DFT results

## Ru (P63/mmc), B-O pair (interstitial B and interstitial O), 96-site supercell, 4.85 Å apart, sharing no host neighbours, B beside 6 Ru, O beside 4 Ru
RPBE on rescaled r2SCAN geometries results
remark: not checked against measurements; may not be converged with the cell's size
binding energy (positive for attraction): 0.045 eV

## hydroxylated α-Al2O3(0001) surface with 15.3 nm⁻² of bridging OH, reaction O-H* + (O)2SiH(NMe2)* → (O)3SiH* + HNMe2 (later ligand exchange; following O-H* + SiH(NMe2)3 → O-SiH(NMe2)2* + HNMe2 and then O-H* + O-SiH(NMe2)2* → (O)2SiH(NMe2)* + HNMe2; the grafted Si is bonded to two O of the surface), slab area 1.37 nm² per cell
r2SCAN+rVV10 results
remark: this method missed its lab check on barriers; a higher saddle may lie on the way
energy barrier: 0.80 eV

## SiO2(101) (α-cristobalite, OSiMe3: 2.4 nm⁻², OH: 2.4 nm⁻²), O atom (in a molecule with no bond to the surface; bonded to C; accepting an H bond from O) of intact adsorbed butanal, areal coverage of 0.61 per square nanometer
r2SCAN ΔSCF on r2SCAN+rVV10 geometries results
remark: not checked against measurements; one of several forms of this termination; at best metastable, as a reacted form is lower; less sure, as electrons probably drifted into a level that the hole pulls down
core-level O 1s binding-energy shift (relative to O bonded to C in gaseous butanal): -0.72 eV
final-state (screening) part of the O 1s shift (relative to O bonded to C in gaseous butanal): -1.23 eV

## amorphous In-Ga-Zn oxide (In:Ga:Zn = 2:1:2), Ga atom (bonded to 5 O at 1.83 to 2.09 Å), defect-free, quenched sample 7
r2SCAN results
remark: such values missed their lab check; a learned potential made the glass
⁷¹Ga quadrupole coupling C_Q (eQV_zz/h): -18.4 MHz
EFG asymmetry parameter η: 0.71